hybrid DFT (HSE06) predicts that La7AgMn8O23 [Amm2] has a calculated band gap of 0.00 eV.
DFT (r2SCAN) gives Cr9Ru4 [R-3m] a calculated band gap of 0.00 eV.
DFT (r2SCAN) gives La3RuRh [P21/c] a calculated band gap of 0.00 eV.
hybrid DFT (HSE06) predicts that La4Ce3AcN8 [R-3m] has a calculated band gap of 0.00 eV.
hybrid DFT (HSE06) predicts that BaCu2O3 [Cmmm] has a calculated band gap of 2.88 eV.
hybrid DFT (HSE06) gives MnInAlTe4 [I-4] a calculated band gap of 1.95 eV.
DFT (r2SCAN) predicts that ThZn4 [I4/mmm] has a calculated band gap of 0.00 eV.
DFT (r2SCAN) predicts that Co2Ir [Cmcm] has a calculated band gap of 0.00 eV.